First-principles data

GdPdSb (gadolinium palladium antimonide) (P6_3mc), (10-10) face, film thickness 7.9 Å by GGA-PBEsol -> magnetic moment 2.34 μB/atom
GdCuO2 (gadolinium copper oxide) (R-3m) by HLE16 -> magnetic moment 1.75 μB/atom
Heusler InAu2Gd(110) surface, film thickness 4.9 Å by r²SCAN -> magnetic moment 1.82 μB/atom
Cs2AuMnBr6 (cesium gold manganese bromide) (I4/mmm), (100) face, film thickness 15.4 Å by HSE -> magnetic moment 0.40 μB/atom